DFT results

We ran PBEsol ΔSCF on r2SCAN+rVV10 geometries on a surface W atom (bonded to 10 W, and to N of the adsorbate; level with the adsorbate-free surface's top heavy atom; one of 4 alike) beside reacted NO (split into N (on W) and O (on W)) on bare W(110) (coverage 0.88 per nm²) (remark: its lab check passed, but had no case like this; other products may be lower) and found that its BE(W 4f7/2) relative to the Fermi edge with single-line experimental calibration is 31.40 eV and its W 4f7/2 core-level shift with respect to the substrate line is 0.01 eV.